Crystal	System	Functional	Result
HfO2 (polar orthorhombic Pca2₁) doped with Y on 6.25% of the cation sublattice and charge-balanced by vacancies on 1.56% of O sites	film constrained in plane to the (001) net of the polar phase, biaxially strained by +3%, own lowest-energy orientation, alloy modeled by one Hf30Y2O63 SQS	r²SCAN+rVV10	effective coordination number of Y 6.3; mean bond length of Y 2.275 Å; effective coordination number of Hf 6.4; mean bond length of Hf 2.135 Å; effective coordination number of O 3.3; mean bond length of O 2.141 Å
polar o-ZrO2 co-doped on the cation sublattice with Y (6.25%) and V (6.25%)	zero stress, one Zr28Y2V2O64 special quasirandom structure (SQS)	r²SCAN+rVV10	effective coordination number of Y 6.7; mean bond length of Y 2.264 Å; effective coordination number of Zr 6.4; mean bond length of Zr 2.133 Å; effective coordination number of V 4.6; mean bond length of V 1.832 Å
antipolar o-ZrO2 (Pbca) with 6.25% of cation sites occupied by Y and 3.12% by Mo	zero stress, one Zr29Y2MoO64 special quasirandom structure (SQS)	r²SCAN+rVV10	effective coordination number of Y 6.9; mean bond length of Y 2.270 Å; effective coordination number of Zr 6.8; mean bond length of Zr 2.148 Å; effective coordination number of Mo 6.4; mean bond length of Mo 1.976 Å